Relaxed structures from a DFT study of F on Sb's site in free-standing monolayer antimonene (buckled honeycomb)

They can include metastable forms and reference structures, such as a clean host or a free molecule. Learned potentials proposed many of the starting structures, and made any amorphous part.

A slab (FSb71, charge -1, net moment 1 μB), relaxed in HSE06:
72
Lattice="24.4802 0 0 -12.2401 21.2005 0 0 0 18" pbc="T T F"
Sb 12.207 0.022 7.728
Sb 16.355 0.022 7.734
Sb -4.104 14.138 7.727
Sb -0.01 14.127 7.686
Sb 4.092 14.128 7.689
Sb 8.184 14.139 7.735
Sb -2.082 17.698 7.705
Sb 2.041 17.681 7.67
Sb 6.163 17.699 7.715
Sb 0.138 0.096 7.845
Sb 3.94 0.095 7.835
Sb 8.054 0.056 7.835
Sb 20.506 0.056 7.849
Sb 10.182 3.539 7.834
Sb 18.379 3.538 7.842
Sb 14.28 3.552 7.79
Sb 12.237 7.068 7.841
Sb 16.323 7.067 7.842
Sb -2.033 10.556 7.774
Sb 2.04 10.55 7.801
Sb 6.114 10.558 7.777
Sb 10.209 10.59 7.798
Sb 14.279 10.598 7.819
Sb 18.351 10.589 7.795
Sb 12.251 14.148 7.791
Sb 16.307 14.147 7.787
Sb -10.202 17.701 7.801
Sb -6.18 17.724 7.781
Sb 10.259 17.726 7.793
Sb 8.149 7.033 7.876
Sb 20.411 7.031 7.879
Sb -1.975 3.55 8.023
Sb 6.054 3.551 8.012
Sb 0.059 6.976 7.984
Sb 4.021 6.978 7.981
Sb 2.039 3.111 8.626
Sb 14.278 1.158 9.333
Sb -0.005 11.803 9.34
Sb 4.085 11.804 9.342
Sb -2.041 15.327 9.29
Sb 2.039 15.321 9.267
Sb 6.12 15.327 9.298
Sb -0.003 18.84 9.288
Sb 4.08 18.84 9.294
Sb 10.19 1.159 9.395
Sb 18.368 1.159 9.406
Sb 12.244 4.696 9.422
Sb 16.314 4.697 9.426
Sb 10.197 8.258 9.438
Sb 14.28 8.252 9.438
Sb 18.362 8.259 9.438
Sb -4.069 11.791 9.352
Sb 8.149 11.791 9.357
Sb 12.235 11.797 9.402
Sb 16.326 11.797 9.399
Sb -6.117 15.334 9.358
Sb 10.198 15.333 9.367
Sb 14.281 15.339 9.399
Sb -8.204 18.938 9.399
Sb -4.1 18.854 9.362
Sb 8.179 18.854 9.376
Sb 12.287 18.938 9.408
Sb 5.989 1.134 9.506
Sb 22.572 1.134 9.52
Sb 8.189 4.697 9.509
Sb 20.37 4.698 9.518
Sb -2.031 8.246 9.456
Sb 6.111 8.246 9.455
Sb 2.04 8.292 9.544
Sb -0.067 4.745 9.763
Sb 4.149 4.744 9.757
F 2.045 2.164 10.33

A slab (FSb71, charge -2), relaxed in HSE06:
72
Lattice="24.4802 0 0 -12.2401 21.2005 0 0 0 18" pbc="T T F"
Sb -0.01 14.091 7.7
Sb 4.09 14.091 7.701
Sb -2.073 17.68 7.728
Sb 2.04 17.663 7.672
Sb 6.154 17.679 7.73
Sb 12.235 0.037 7.757
Sb 16.326 0.037 7.758
Sb 8.157 0.065 7.839
Sb 20.404 0.065 7.841
Sb -0.029 0.185 7.762
Sb 4.11 0.185 7.76
Sb -2.042 10.526 7.803
Sb 2.04 10.484 7.793
Sb 6.122 10.526 7.805
Sb -4.111 14.143 7.788
Sb 8.191 14.143 7.791
Sb -10.2 17.793 7.844
Sb -6.194 17.774 7.84
Sb 10.274 17.774 7.843
Sb 10.223 3.561 7.909
Sb 14.28 3.579 7.89
Sb 18.338 3.562 7.91
Sb 0.057 6.872 7.943
Sb 4.023 6.872 7.943
Sb 8.176 7.043 7.929
Sb 20.384 7.043 7.93
Sb 10.228 10.618 7.883
Sb 14.28 10.632 7.929
Sb 18.332 10.618 7.883
Sb -8.182 14.201 7.878
Sb 12.262 14.201 7.879
Sb -2.05 3.563 7.969
Sb 6.13 3.563 7.968
Sb 12.247 7.092 7.953
Sb 16.313 7.092 7.954
Sb 2.04 2.552 8.472
Sb 0.012 11.757 9.34
Sb 4.068 11.757 9.341
Sb -2.017 15.313 9.317
Sb 2.04 15.299 9.266
Sb 6.096 15.313 9.32
Sb 0.01 18.835 9.291
Sb 4.07 18.835 9.292
Sb 10.247 1.162 9.442
Sb 14.28 1.151 9.386
Sb 18.313 1.162 9.443
Sb -4.048 11.791 9.403
Sb 8.128 11.79 9.405
Sb -6.104 15.377 9.423
Sb 10.184 15.377 9.425
Sb -4.067 18.874 9.381
Sb 8.148 18.873 9.383
Sb -8.201 19.069 9.412
Sb 12.282 19.068 9.414
Sb 6.11 1.166 9.472
Sb 22.45 1.166 9.474
Sb 8.192 4.703 9.549
Sb 12.251 4.714 9.526
Sb 16.309 4.714 9.526
Sb 20.369 4.703 9.55
Sb -1.982 8.184 9.457
Sb 2.04 8.189 9.495
Sb 6.062 8.183 9.457
Sb 10.189 8.285 9.52
Sb 14.28 8.289 9.549
Sb 18.371 8.286 9.52
Sb 12.235 11.851 9.493
Sb 16.326 11.851 9.492
Sb 14.28 15.442 9.466
Sb -0.01 4.576 9.64
Sb 4.09 4.576 9.64
F 2.041 1.96 10.328

A slab (FSb71, charge +1, net moment 1 μB), relaxed in r2SCAN+rVV10:
72
Lattice="24.4254 0 0 -12.2127 21.153 0 0 0 18" pbc="T T F"
Sb -1.974 10.522 7.914
Sb 14.246 10.596 7.942
Sb 18.313 10.581 7.895
Sb -8.149 14.142 7.942
Sb -4.043 14.091 7.937
Sb 8.1 0.004 8.026
Sb 12.2 0.001 7.959
Sb 16.3 0.004 8.003
Sb 10.108 3.543 7.983
Sb 14.206 3.529 7.952
Sb 20.344 7.014 8.014
Sb 12.216 7.069 7.965
Sb 16.288 7.053 7.961
Sb 10.181 10.595 7.992
Sb 0.018 14.094 7.978
Sb 4.078 14.094 8.02
Sb 8.153 14.143 7.997
Sb 12.216 14.136 7.971
Sb -2.044 17.637 7.977
Sb 2.047 17.625 7.986
Sb -10.168 17.689 8.04
Sb -6.093 17.669 8.016
Sb 6.126 17.653 8.031
Sb 20.387 0.034 8.123
Sb 24.308 0.073 8.089
Sb 6.012 3.544 8.109
Sb 18.296 3.524 8.057
Sb 8.15 7.084 8.052
Sb 2.043 10.52 8.083
Sb 6.103 10.574 8.059
Sb 10.194 17.707 8.051
Sb 1.807 3.935 8.186
Sb 0.197 6.823 8.222
Sb 4.105 7.083 8.207
Sb 4.021 0.07 8.254
Sb -2.06 3.579 8.311
F 2.69 0.904 9.453
Sb -4.053 11.694 9.523
Sb 16.298 11.774 9.543
Sb 10.175 1.186 9.598
Sb 14.23 1.187 9.588
Sb 12.175 4.709 9.58
Sb 16.213 4.714 9.604
Sb -2.033 8.204 9.588
Sb 14.26 8.25 9.576
Sb 10.223 8.252 9.63
Sb 18.304 8.275 9.579
Sb -0.032 11.744 9.616
Sb 8.168 11.787 9.632
Sb 12.232 11.779 9.59
Sb -6.09 15.257 9.573
Sb -2.034 15.268 9.586
Sb 2.033 15.278 9.623
Sb 6.118 15.284 9.639
Sb 10.202 15.3 9.627
Sb 14.251 15.293 9.605
Sb -4.051 18.803 9.648
Sb 0 18.808 9.593
Sb 4.062 18.81 9.633
Sb 18.28 1.185 9.695
Sb 8.111 4.723 9.662
Sb 4.073 11.757 9.679
Sb -8.121 18.767 9.72
Sb 8.148 18.808 9.704
Sb 12.25 18.888 9.688
Sb 6.153 1.2 9.755
Sb 22.395 1.162 9.848
Sb 4.001 4.686 9.815
Sb 20.221 4.755 9.768
Sb 2.079 8.24 9.833
Sb 6.197 8.271 9.757
Sb -0.108 4.642 10.105

A slab (FSb71, charge +1, net moment 1 μB), relaxed in rev-vdW-DF2:
72
Lattice="24.5874 0 0 -12.2937 21.2933 0 0 0 18" pbc="T T F"
Sb 0.042 14.158 7.749
Sb 2.11 17.74 7.748
Sb 12.313 0.002 7.763
Sb 16.434 0.026 7.767
Sb 20.544 0.042 7.825
Sb 10.175 3.55 7.84
Sb 14.292 3.578 7.794
Sb 18.383 3.605 7.828
Sb -0.004 7.044 7.822
Sb 8.154 7.077 7.807
Sb 12.253 7.114 7.824
Sb 16.342 7.136 7.832
Sb 20.419 7.133 7.829
Sb -2.044 10.612 7.769
Sb 2.076 10.572 7.814
Sb 6.102 10.588 7.826
Sb 10.233 10.664 7.784
Sb 14.316 10.688 7.827
Sb 18.397 10.69 7.799
Sb -4.084 14.192 7.768
Sb 4.145 14.178 7.795
Sb -8.224 14.269 7.848
Sb 8.233 14.278 7.829
Sb 12.299 14.257 7.813
Sb -2.012 17.731 7.778
Sb 6.234 17.771 7.816
Sb 0.172 0.426 7.86
Sb 1.773 3.2 7.859
Sb 22.393 3.641 7.855
Sb 3.978 6.851 7.916
Sb -6.108 17.791 7.901
Sb 10.406 17.984 7.921
Sb -4.111 21.248 7.894
Sb 6.078 3.453 7.976
Sb -10.188 17.866 7.983
Sb 3.928 0.106 8.623
Sb 14.351 1.194 9.413
Sb 18.445 1.225 9.447
Sb -2.076 8.269 9.447
Sb -4.095 11.83 9.417
Sb 0.001 11.803 9.414
Sb 8.18 11.847 9.431
Sb -2.012 15.351 9.402
Sb 2.065 15.378 9.404
Sb 0.05 18.923 9.4
Sb 4.129 18.953 9.413
Sb 10.276 1.169 9.46
Sb 22.555 1.29 9.494
Sb -0.077 4.679 9.491
Sb 12.235 4.744 9.466
Sb 8.142 4.761 9.517
Sb 16.308 4.765 9.471
Sb 20.363 4.814 9.527
Sb 2.002 8.228 9.51
Sb 6.07 8.181 9.468
Sb 10.182 8.31 9.452
Sb 14.283 8.324 9.478
Sb 18.377 8.35 9.473
Sb 4.081 11.823 9.469
Sb 12.244 11.883 9.455
Sb 16.359 11.887 9.471
Sb -6.111 15.372 9.467
Sb 6.151 15.41 9.471
Sb 14.298 15.425 9.525
Sb 10.299 15.509 9.473
Sb -4.001 18.882 9.525
Sb 8.225 19.008 9.514
Sb 3.854 4.415 9.568
Sb 12.453 19.311 9.573
Sb 6.347 1.194 9.744
Sb -8.098 18.764 9.751
F 2.953 0.677 10.252

A slab (FSb161, charge +1, net moment 1 μB), relaxed in r2SCAN+rVV10:
162
Lattice="36.6381 0 0 -18.3191 31.7295 0 0 0 18" pbc="T T F"
Sb 2.072 24.662 7.748
Sb 4.109 28.209 7.744
Sb 16.286 0.008 7.821
Sb 20.364 0.015 7.777
Sb 24.445 0.024 7.77
Sb 28.532 0.04 7.796
Sb 32.613 0.047 7.836
Sb 22.363 3.555 7.827
Sb 26.428 3.568 7.827
Sb -2.019 17.59 7.836
Sb -4.051 21.126 7.801
Sb 0.029 21.12 7.784
Sb 4.107 21.124 7.808
Sb -6.082 24.663 7.815
Sb -2.006 24.661 7.76
Sb 6.154 24.676 7.78
Sb -4.045 28.199 7.803
Sb 0.03 28.203 7.751
Sb 8.198 28.225 7.779
Sb 12.211 -0.003 7.905
Sb 0.201 0.439 7.904
Sb 1.756 3.136 7.934
Sb 14.203 3.527 7.918
Sb 18.287 3.542 7.857
Sb 30.478 3.588 7.856
Sb 34.454 3.622 7.865
Sb -0.015 7.005 7.905
Sb 16.243 7.057 7.93
Sb 20.32 7.073 7.897
Sb 24.391 7.085 7.889
Sb 28.453 7.092 7.899
Sb 32.496 7.091 7.896
Sb -2.048 10.545 7.898
Sb 18.286 10.591 7.943
Sb 22.354 10.604 7.928
Sb 26.421 10.608 7.917
Sb 30.486 10.608 7.895
Sb 0.011 14.049 7.896
Sb 4.077 14.035 7.948
Sb -4.078 14.086 7.875
Sb 20.327 14.128 7.947
Sb 24.393 14.131 7.928
Sb 28.464 14.126 7.897
Sb -6.108 17.617 7.855
Sb 2.058 17.58 7.857
Sb 6.129 17.589 7.901
Sb 10.186 17.622 7.93
Sb 14.253 17.645 7.93
Sb 18.311 17.661 7.945
Sb 22.37 17.662 7.935
Sb 26.439 17.653 7.9
Sb -8.137 21.149 7.857
Sb 8.183 21.147 7.861
Sb -12.224 21.192 7.921
Sb 12.256 21.211 7.908
Sb 16.304 21.201 7.917
Sb 20.358 21.207 7.946
Sb -10.16 24.681 7.902
Sb 10.239 24.707 7.851
Sb 14.336 24.821 7.924
Sb 18.351 24.759 7.939
Sb -8.118 28.198 7.917
Sb 12.302 28.252 7.861
Sb 10.104 3.501 8.021
Sb 8.087 6.992 8.004
Sb 12.164 7.03 7.979
Sb 6.027 10.436 8.011
Sb 2.04 10.487 7.968
Sb 10.146 10.54 7.972
Sb 14.215 10.571 7.964
Sb 8.113 14.037 7.968
Sb 12.201 14.092 7.952
Sb 16.264 14.115 7.955
Sb -14.251 24.754 7.986
Sb 16.481 28.471 7.994
Sb 3.936 6.756 8.067
Sb -12.158 28.246 8.055
Sb -16.199 28.329 8.102
Sb -10.195 31.674 8.079
Sb 6.038 3.397 8.151
Sb 3.933 0.075 8.701
Sb 18.334 1.163 9.44
Sb 22.398 1.176 9.41
Sb 26.465 1.194 9.415
Sb 30.544 1.221 9.445
Sb 0.011 18.795 9.446
Sb -6.068 22.318 9.444
Sb -2.006 22.321 9.399
Sb 2.055 22.328 9.398
Sb 6.117 22.345 9.436
Sb -4.025 25.838 9.411
Sb 0.034 25.848 9.37
Sb 4.094 25.861 9.374
Sb 8.159 25.887 9.421
Sb -1.993 29.363 9.41
Sb 2.066 29.376 9.375
Sb 6.131 29.395 9.381
Sb 10.206 29.426 9.425
Sb 14.272 1.153 9.505
Sb 34.613 1.284 9.473
Sb -0.098 4.63 9.508
Sb 16.261 4.688 9.526
Sb 20.329 4.697 9.485
Sb 24.387 4.709 9.475
Sb 28.431 4.723 9.494
Sb 32.453 4.764 9.538
Sb -2.072 8.192 9.52
Sb 18.287 8.227 9.549
Sb 22.352 8.239 9.531
Sb 26.413 8.254 9.532
Sb 30.475 8.274 9.532
Sb -4.091 11.746 9.512
Sb -0.024 11.707 9.54
Sb 28.46 11.789 9.534
Sb -6.111 15.283 9.5
Sb -2.036 15.261 9.491
Sb 2.024 15.256 9.524
Sb 26.439 15.312 9.536
Sb -8.129 18.811 9.495
Sb -4.053 18.796 9.452
Sb 4.073 18.802 9.477
Sb 8.139 18.819 9.524
Sb 12.22 18.849 9.539
Sb 24.417 18.84 9.543
Sb -10.147 22.33 9.518
Sb 10.186 22.371 9.5
Sb 14.29 22.433 9.527
Sb -8.083 25.822 9.498
Sb 12.232 25.922 9.512
Sb -6.041 29.354 9.495
Sb 14.286 29.483 9.526
Sb 10.216 1.136 9.614
Sb 12.184 4.676 9.596
Sb 1.963 8.138 9.613
Sb 5.994 8.055 9.633
Sb 10.124 8.201 9.612
Sb 14.213 8.216 9.584
Sb 4.031 11.706 9.614
Sb 8.085 11.672 9.597
Sb 12.176 11.747 9.59
Sb 16.251 11.762 9.581
Sb 20.32 11.773 9.567
Sb 24.388 11.782 9.553
Sb 6.089 15.263 9.569
Sb 10.156 15.266 9.567
Sb 14.224 15.302 9.572
Sb 18.294 15.312 9.576
Sb 22.364 15.313 9.564
Sb 16.27 18.855 9.557
Sb 20.341 18.851 9.568
Sb 18.314 22.397 9.559
Sb 22.394 22.374 9.574
Sb -12.158 25.841 9.593
Sb 20.337 25.908 9.631
Sb 16.374 26.038 9.557
Sb 18.498 29.79 9.631
Sb 3.796 4.335 9.681
Sb 8.087 4.687 9.683
Sb -10.074 29.318 9.672
Sb 6.282 1.152 9.896
Sb -14.139 29.219 9.864
F 2.889 0.644 10.256

A slab (FSb71), relaxed in rev-vdW-DF2:
72
Lattice="24.5874 0 0 -12.2937 21.2933 0 0 0 18" pbc="T T F"
Sb 18.451 10.584 7.848
Sb -2.05 10.659 7.825
Sb 6.149 10.658 7.835
Sb 12.301 14.112 7.839
Sb 16.382 14.115 7.834
Sb -4.134 14.221 7.78
Sb 8.23 14.218 7.788
Sb -0.016 14.252 7.767
Sb 4.115 14.251 7.771
Sb 14.342 17.58 7.83
Sb -6.2 17.78 7.814
Sb -2.106 17.821 7.824
Sb 2.049 17.81 7.814
Sb 6.204 17.82 7.827
Sb 10.297 17.777 7.818
Sb 12.207 0.019 7.888
Sb 16.477 0.018 7.887
Sb 10.18 3.543 7.917
Sb 14.341 3.544 7.873
Sb 18.504 3.543 7.91
Sb -4.046 7.038 7.95
Sb 12.275 7.058 7.914
Sb 16.408 7.058 7.908
Sb 10.233 10.582 7.858
Sb 14.341 10.584 7.885
Sb 2.05 10.677 7.862
Sb -11.827 21.272 7.897
Sb -8.659 21.274 7.894
Sb 7.902 0.054 7.975
Sb 20.784 0.053 7.975
Sb 8.144 7.038 7.962
Sb -1.89 3.574 8.119
Sb 5.989 3.575 8.125
Sb 0.062 7.115 8.057
Sb 4.037 7.115 8.063
Sb 2.05 3.45 8.696
Sb -4.108 11.863 9.442
Sb -0.019 11.909 9.439
Sb 4.114 11.91 9.445
Sb -6.183 15.388 9.435
Sb -2.082 15.416 9.409
Sb 2.048 15.416 9.407
Sb 6.178 15.416 9.415
Sb 10.281 15.386 9.442
Sb 10.104 1.176 9.537
Sb 14.343 1.175 9.492
Sb 18.581 1.177 9.533
Sb 12.28 4.682 9.538
Sb 16.406 4.683 9.533
Sb 10.222 8.249 9.547
Sb 14.344 8.232 9.542
Sb 18.464 8.25 9.536
Sb 12.274 11.768 9.503
Sb 16.413 11.769 9.497
Sb 8.205 11.862 9.453
Sb 14.343 15.253 9.507
Sb -8.296 18.899 9.464
Sb -4.183 18.924 9.51
Sb -0.025 18.928 9.483
Sb 4.122 18.929 9.484
Sb 8.28 18.925 9.512
Sb 12.393 18.897 9.465
Sb 5.727 1.132 9.639
Sb 22.96 1.133 9.638
Sb 8.18 4.691 9.64
Sb 20.505 4.692 9.63
Sb -2.056 8.357 9.559
Sb 6.152 8.356 9.57
Sb 2.048 8.432 9.661
Sb -0.09 4.921 9.918
Sb 4.188 4.92 9.923
F 2.048 2.188 10.233

A slab (FSb161), relaxed in r2SCAN+rVV10:
162
Lattice="36.6381 0 0 -18.3191 31.7295 0 0 0 18" pbc="T T F"
Sb -0.005 14.136 7.834
Sb 4.072 14.136 7.824
Sb 8.141 14.113 7.827
Sb 12.203 14.077 7.84
Sb -6.115 17.637 7.832
Sb 10.184 17.638 7.806
Sb 14.248 17.597 7.825
Sb 26.463 17.596 7.849
Sb -2.046 17.661 7.816
Sb 2.034 17.666 7.804
Sb 6.114 17.662 7.8
Sb 16.288 21.108 7.824
Sb 24.423 21.106 7.839
Sb -8.16 21.162 7.827
Sb -4.089 21.186 7.823
Sb -0.008 21.193 7.814
Sb 4.076 21.193 7.807
Sb 8.159 21.188 7.803
Sb 12.231 21.163 7.804
Sb 18.331 24.603 7.828
Sb 22.38 24.602 7.833
Sb -10.215 24.69 7.827
Sb -6.144 24.715 7.841
Sb -2.058 24.718 7.843
Sb 2.034 24.719 7.836
Sb 6.126 24.718 7.83
Sb 10.215 24.717 7.822
Sb 14.288 24.691 7.811
Sb 20.354 28.035 7.806
Sb -12.268 28.224 7.823
Sb 16.34 28.225 7.819
Sb 12.048 0.008 7.931
Sb 16.211 0.006 7.899
Sb 20.354 0.009 7.889
Sb 24.497 0.008 7.891
Sb 28.661 0.01 7.921
Sb 10.088 3.52 7.935
Sb 14.196 3.52 7.894
Sb 18.301 3.52 7.883
Sb 22.408 3.521 7.882
Sb 26.514 3.523 7.894
Sb 30.622 3.522 7.937
Sb 12.167 7.027 7.912
Sb 16.261 7.031 7.893
Sb 20.355 7.032 7.892
Sb 24.45 7.033 7.899
Sb 28.543 7.03 7.924
Sb 10.151 10.548 7.879
Sb 14.231 10.547 7.878
Sb 18.315 10.547 7.886
Sb 22.397 10.548 7.893
Sb 26.48 10.549 7.897
Sb -6.08 10.55 7.903
Sb -2.027 10.59 7.905
Sb 2.034 10.602 7.928
Sb 6.094 10.587 7.889
Sb -8.131 14.077 7.867
Sb -4.073 14.113 7.851
Sb 16.28 14.068 7.862
Sb 20.356 14.067 7.88
Sb 24.432 14.069 7.88
Sb 18.321 17.588 7.859
Sb 22.391 17.588 7.869
Sb 20.356 21.103 7.86
Sb -4.125 28.24 7.887
Sb -0.019 28.237 7.876
Sb 4.088 28.237 7.869
Sb 8.195 28.24 7.871
Sb -8.22 28.257 7.884
Sb 12.293 28.259 7.871
Sb -17.834 31.703 7.88
Sb -14.732 31.705 7.878
Sb 7.814 0.045 7.991
Sb 32.897 0.048 7.989
Sb -4.006 7.013 7.989
Sb 8.076 7.011 7.977
Sb -1.873 3.554 8.12
Sb 5.944 3.552 8.12
Sb 0.064 7.078 8.086
Sb 4.005 7.072 8.085
Sb 2.036 3.406 8.678
Sb 2.037 15.324 9.437
Sb 6.111 15.32 9.433
Sb 10.176 15.295 9.442
Sb -4.08 18.833 9.441
Sb -0.003 18.838 9.429
Sb 4.076 18.838 9.421
Sb 8.153 18.832 9.42
Sb 12.219 18.811 9.428
Sb -10.2 22.333 9.447
Sb 14.268 22.332 9.428
Sb -6.131 22.351 9.447
Sb -2.048 22.354 9.444
Sb 2.037 22.355 9.437
Sb 6.121 22.354 9.431
Sb 10.203 22.351 9.426
Sb -12.265 25.857 9.439
Sb 12.269 25.872 9.445
Sb 16.334 25.856 9.43
Sb -14.358 29.344 9.43
Sb 18.427 29.342 9.432
Sb 14.146 1.175 9.515
Sb 18.287 1.172 9.501
Sb 22.424 1.172 9.497
Sb 26.564 1.173 9.507
Sb 30.735 1.173 9.547
Sb 12.163 4.676 9.533
Sb 16.255 4.679 9.509
Sb 20.355 4.677 9.504
Sb 24.454 4.677 9.51
Sb 28.546 4.674 9.538
Sb 10.146 8.22 9.538
Sb 14.222 8.206 9.513
Sb 18.309 8.199 9.51
Sb 22.399 8.198 9.515
Sb 26.486 8.203 9.527
Sb 12.192 11.739 9.483
Sb 16.27 11.726 9.496
Sb 20.353 11.721 9.508
Sb 24.437 11.725 9.511
Sb 28.516 11.738 9.508
Sb -4.065 11.784 9.505
Sb -0.007 11.822 9.504
Sb 4.082 11.823 9.495
Sb 8.137 11.783 9.482
Sb 18.311 15.244 9.489
Sb 22.394 15.244 9.499
Sb -6.105 15.296 9.47
Sb -2.037 15.32 9.451
Sb 14.234 15.256 9.462
Sb 26.473 15.256 9.487
Sb -8.149 18.812 9.454
Sb 16.271 18.769 9.459
Sb 20.353 18.759 9.488
Sb 24.435 18.769 9.476
Sb 18.305 22.271 9.467
Sb 22.401 22.272 9.474
Sb 20.354 25.738 9.48
Sb -8.198 25.872 9.462
Sb -4.105 25.868 9.475
Sb -0.01 25.87 9.47
Sb 4.084 25.87 9.463
Sb 8.177 25.868 9.458
Sb -10.293 29.373 9.521
Sb -6.175 29.379 9.529
Sb -2.069 29.384 9.51
Sb 2.037 29.385 9.499
Sb 6.142 29.383 9.499
Sb 10.245 29.378 9.515
Sb 14.362 29.373 9.515
Sb 5.657 1.128 9.621
Sb 35.054 1.13 9.62
Sb 9.972 1.175 9.551
Sb 8.106 4.672 9.63
Sb 32.604 4.668 9.634
Sb 30.564 8.217 9.555
Sb -2.028 8.291 9.6
Sb 6.101 8.291 9.589
Sb 2.036 8.358 9.688
Sb -0.074 4.876 9.894
Sb 4.146 4.872 9.896
F 2.028 2.172 10.2

A slab (FSb71, charge -1, net moment 1 μB), relaxed in rev-vdW-DF2:
72
Lattice="24.5874 0 0 -12.2937 21.2933 0 0 0 18" pbc="T T F"
Sb -0.015 14.185 7.685
Sb 4.111 14.185 7.682
Sb 8.226 14.201 7.745
Sb -2.098 17.775 7.739
Sb 2.048 17.756 7.679
Sb 6.195 17.774 7.731
Sb 12.255 0.019 7.757
Sb 16.428 0.019 7.752
Sb 0.113 0.106 7.848
Sb 14.342 3.566 7.823
Sb -2.043 10.592 7.767
Sb 2.049 10.585 7.778
Sb 6.141 10.591 7.765
Sb 10.26 10.634 7.814
Sb 18.425 10.635 7.816
Sb -4.128 14.202 7.752
Sb 12.31 14.21 7.822
Sb 16.377 14.211 7.825
Sb -10.244 17.783 7.838
Sb -6.213 17.813 7.836
Sb 10.312 17.813 7.828
Sb 3.987 0.107 7.855
Sb 8.088 0.052 7.889
Sb 20.598 0.052 7.878
Sb 10.231 3.548 7.873
Sb 18.454 3.548 7.866
Sb 8.194 7.056 7.887
Sb 12.294 7.093 7.876
Sb 16.391 7.094 7.875
Sb 20.492 7.057 7.885
Sb 14.343 10.638 7.853
Sb -1.999 3.558 8.019
Sb 6.098 3.558 8.026
Sb 0.064 6.98 7.96
Sb 4.034 6.979 7.961
Sb 2.049 3.043 8.568
Sb -2.044 15.384 9.342
Sb 2.05 15.377 9.297
Sb 6.143 15.384 9.335
Sb 0.003 18.915 9.343
Sb 4.097 18.915 9.338
Sb 14.344 1.155 9.389
Sb -4.079 11.833 9.394
Sb -0.001 11.843 9.359
Sb 4.1 11.843 9.357
Sb 8.177 11.834 9.39
Sb -6.144 15.395 9.432
Sb 10.241 15.396 9.425
Sb -4.113 18.933 9.447
Sb 8.211 18.933 9.437
Sb 10.245 1.162 9.472
Sb 18.442 1.161 9.464
Sb 12.3 4.713 9.493
Sb 16.387 4.712 9.49
Sb -2.027 8.265 9.475
Sb 2.049 8.314 9.549
Sb 6.125 8.266 9.476
Sb 10.238 8.295 9.491
Sb 14.343 8.285 9.507
Sb 18.448 8.294 9.49
Sb 12.286 11.846 9.462
Sb 16.399 11.846 9.464
Sb 14.342 15.41 9.469
Sb -8.251 19.044 9.475
Sb 12.348 19.045 9.47
Sb 22.667 1.15 9.574
Sb 6.017 1.151 9.583
Sb 8.225 4.721 9.569
Sb 20.46 4.72 9.563
Sb -0.044 4.727 9.765
Sb 4.14 4.728 9.768
F 2.048 2.103 10.321
